| Formula | Space group | Case | Functional | Remark | Result | experiment |
|---|---|---|---|---|---|---|
| MoWS$_2$O$_2$ | No. 65 | - | PBEsol | - | formation energy per atom -1.14 eV per atom | - |
| CoFe$_3$ | No. 65 | - | PBEsol | - | net spin moment 2.31 μB/atom | CoFe3 (phase not stated): saturation moment per atom = 2.5 μB (approximate peak value of Fe-Co alloys near this composition) |
| Sn3GeSSe7 | Pm | sheet, 1 layer | PBE0@PBE | doubtful | E$_{vac}$ − E$_{VBM}$ 6.78 eV | - |
| double perovskite AgK$_2$SbCl$_6$ | - | - | r2SCAN | - | formation energy per atom -1.42 eV per atom | - |
| Zn$_2$Cd$_2$MgTe$_5$ (010) | No. 44 | 8.9 Å thick film | r2SCAN | doubtful: it includes the strain energy of another functional's geometry | E$_{surf}$ 0.30 J/m^2 | - |
| Ba3GeO5 | I4/mcm | neutral Ba vacancy (8-fold site), 36-atom cell | LDA | doubtful | net spin magnetisation per cell 2 Bohr magnetons | - |
| zinc-blende GaP | F-43m | neutral Ga-on-P antisite, 32-atom cell, P-rich | PET-OMat-S (machine-learned potential) | - | ΔE$_f$ 3.35 eV | - |
| HCdOCl (11-20) | No. 186 | 5.5 Å thick film | PBEsol | - | calculated smallest valence-to-conduction band gap at the same k-point 2.881 eV | - |
| Li4MgBi3 | I4/mmm | - | PET-OMat-S (machine-learned potential) | - | volume 23.1 Å^3/atom | - |
| fluorite-type PtGa2 | Fm-3m | - | PBE | doubtful | average DOS within approximately ±0.4 eV of the Fermi level 0.348 states/eV per atom | - |
| In4Se3S | C2/m | sheet, 1 layer | PET-OMAD-S+D3(BJ) (machine-learned potential) | - | cleaving energy 0.48 J/m^2 | - |
| MgCa (100) | No. 65 | 5.9 Å thick film | PBE | - | E$_{vac}$ − E$_F$ 3.16 eV | - |
| M-NbYO$_4$ (110) | - | 9.5 Å thick film | HSE06@PBE | - | CBM depth below vacuum 1.11 eV | - |
| WZ AlAs (11-20) | - | 12.0 Å thick film | WC | - | CBM depth below vacuum 3.78 eV | AlAs (zincblende, F-43m): electron affinity = 3.5 eV (298 K) |
| GaS | - | neutral vacant Ga site (VGa) in a sheet, 36 atoms/cell | PBEsol | doubtful | E$_{vac}$ − E$_{VBM}$ 6.09 eV | - |
| Pb$_4$AuPd | No. 97 | - | PBE | - | volume 25.6 Å^3/atom | - |
| scheelite-type YAsO4 | I41/a | (001) surface, 11.1 Å film | HSE06@PBE | - | calculated band gap 5.82 eV | - |
| cubic TaKO$_3$ | - | neutral vacant Ta site (VTa), 40 atoms/cell | r2SCAN | - | mean outward NN displacement Δr around the defect 0.110 angstrom; largest displacement magnitude among host-lattice atoms 0.115 angstrom | - |
| Ti$_3$Zr$_2$HfN$_6$ (100) | No. 12 | 14.0 Å thick film | PBEsol | - | mean NN distance 2.096 angstrom; slab thickness between the outermost nuclei 12.38 angstrom; shortest interatomic contact 1.989 angstrom | - |
| TaGaTe$_4$ | No. 10 | - | LDA | - | calculated band gap 0.00 eV | - |
| FeHfGe (10-10) | No. 189 | 5.6 Å thick film | PBEsol | doubtful | largest atomic spin magnetic moment 2.018 Bohr magnetons | - |
| tetradymite-type Sb$_2$SeTe$_2$ | - | free-standing 2D crystal, thickness of 3 layers | rVV10 | - | E$_{vac}$ − E$_{VBM}$ 4.99 eV | - |
| Al$_4$TeSe$_2$S | No. 156 | Br-for-Se substitution (BrSe) (site 2 of 2), 1 in every 8 substituted | PBE+D3(BJ) | - | substitution energy 0.68 eV | - |
| Ga$_5$InSe$_4$S$_2$ | No. 8 | - | LDA | doubtful: it includes the strain energy of another functional's geometry | formation energy per atom -0.60 eV per atom | - |